DFT results

A15 Ti3Hg, neutral Hg-on-Ti antisite defect, 32-atom simulation cell; DFT-PBE; mean outward shift of the defect site's first shell of neighbours: 0.039 Å; largest shift of a host atom: 0.157 Å
(100) MnP-type PdSi surface (#62), 5.6 Å slab; DFT-PBEsol; surface energy: 1.78 J/m²
YAl2N3 (P-3m1), (10-10) surface, 8.1 Å film; DFT-PBEsol; surface energy: 2.86 J/m²
MgHgZn4O6 (#8); DFT (r2SCAN) (remark: doubtful: it includes the strain energy of another functional's geometry); energy of mixing from MgZn2O3 and HgZn2O3 in the Cm structure: 4.357 meV/atom
Sc2Ta2GaAs (F222), neutral Ga-on-As antisite, 36-atom cell, from the pure elements; r2SCAN+D3(BJ) (remark: doubtful: it includes the strain energy of another functional's geometry); defect formation energy: 1.66 eV
(001) B19 WIr surface, 14.6 Å slab; DFT (r2SCAN); work function: 5.14 eV
In2AlAs3 (#156), neutral vacancy on the Al sublattice (site 1 of 2), 48-atom simulation cell; DFT-PBE; mean outward shift of the defect site's first shell of neighbours: 0.005 Å; largest shift of a host atom: 0.164 Å
Ta2TiVSe8 (#12); PET-OMat-S (machine-learned potential); energy of formation: -0.72 eV per atom
(11-20) TiCoNi2Al2 surface (#156), 4.1 Å slab; vdW-DF2 (remark: doubtful: it includes the strain energy of another functional's geometry); surface energy: 1.54 J/m²
Cu2Cd5 (#194), neutral vacancy on the Cu sublattice (12-fold site), 28-atom simulation cell; DFT-PBE; mean outward shift of the defect site's first shell of neighbours: -0.006 Å; largest shift of a host atom: 0.245 Å
HfZr4 (P-6m2), neutral Hf vacancy, 40-atom cell; DFT-PBEsol; density of states within about 0.4 eV of the Fermi level: 1.109 states/eV per atom
(110) HfTaNbC3 surface (#107), 4.5 Å slab; DFT-PBE; surface energy: 1.71 J/m²
2H-WSe2 (P63/mmc), As substituting for Se, under +4.5% of biaxial strain in the (0001) plane, 1 in 16; hybrid DFT (HSE06) (remark: doubtful); net spin moment of the cell: 0.000 μB; largest spin moment on one atom: 0.000 μB
In3GaSe2S2 (#156), Al dopant on a Ga site, -3% biaxial strain in the (0001) plane, 1/4 doping; PBE0@PBE; theoretical widest gap near the Fermi level: 2.671 eV; theoretical gap between filled and empty levels: 2.671 eV
NaLiHg (P-6m2), Ag substituting for Li, 1 in 12; DFT-PBE (remark: doubtful); substitution energy: 0.06 eV
Ga3PAs2 (Pmm2); DFT-PBEsol; lattice constant a: 3.951 Å; lattice constant b: 11.85 Å; lattice constant c: 5.575 Å
HfZrGe2O8 (#82), Ga dopant on a Ge site (site 2 of 2), 1-in-4 replacement; PW91; theoretical widest gap near the Fermi level: 4.051 eV; theoretical gap between filled and empty levels: 0.000 eV
Sc3AlGaN5 (Imm2); DFT-PBE; volume: 10.6 Å³ per atom
(10-10) L11 PtCu surface (#166), 3.9 Å slab; MEAM (force field); surface energy: 1.63 J/m²
(001) MoSi2-type Au2Al surface (#139), 4.4 Å slab; DFT-PBEsol; work function: 4.84 eV
4H-Cu, neutral interstitial B atom, 36-atom cell, μi = μi(pure element); DFT-PBEsol (remark: doubtful); defect formation energy: 1.78 eV
SrSnF4 (R-3m), O substituting for F (next to 3 Sn and 1 Sr), 1 in 16; PBEsol+D3(BJ); theoretical widest gap near the Fermi level: 2.952 eV; theoretical gap between filled and empty levels: 0.000 eV
α-CdIn2Se4, neutral In-on-Cd antisite defect, 28-atom simulation cell; DFT (r2SCAN); mean outward shift of the defect site's first shell of neighbours: -0.032 Å; largest shift of a host atom: 0.041 Å
(110) NbC surface (#216), 3.4 Å slab; DFT-PBE; mean distance to the nearest neighbour: 2.013 Å; distance between the film's outermost nuclei: 1.742 Å; shortest distance between two atoms: 2.013 Å
InP3 (#166), As dopant on a P site, 4.17% As doping; DFT-PBEsol (remark: doubtful); density of states within about 0.4 eV of the Fermi level: 0.142 states/eV per atom
InAlP2 (#156), Pb dopant on an Al site, 1-in-9 replacement; DFT-PBE; substitution energy: 1.99 eV
ZrTiS4 (#164), neutral vacancy on the Ti sublattice, 24-atom simulation cell; optB86b-vdW (remark: doubtful: the moment doesn't fit the electron count, so bands are partly filled on this k-mesh); theoretical gap between filled and empty levels: 0.000 eV
C54 TiSi2 (Fddd), (110) surface, 8.2 Å film; vdW-DF-C09; density of states within about 0.2 eV of the Fermi level: 0.552 states/eV per atom
KNaSb2O6 (#146); DFT-PBE (remark: doubtful: it includes the strain energy of another functional's geometry); energy of formation: -1.44 eV per atom
MgCdZnO3 (#156), Cu dopant on a Mg site, -1% biaxial strain in the (0001) plane, 1/4 doping; DFT-PBEsol; lattice constant a: 3.068 Å; lattice constant c: 7.770 Å; mean distance from the doped site to its 6 nearest neighbours: 2.135 Å; change in volume per atom: 0.100 %
Ba2LaNbO6 (#12), Cl dopant on an O site (5-fold site), 16.7% Cl doping; DFT-PBE (remark: doubtful: the moment doesn't fit the electron count, so bands are partly filled on this k-mesh); net spin moment of the cell: 0.843 μB; largest spin moment on one atom: 0.476 μB
SbBr3 (#148), freestanding sheet, 3 ML; PBE+D3(BJ); ionization potential: 6.57 eV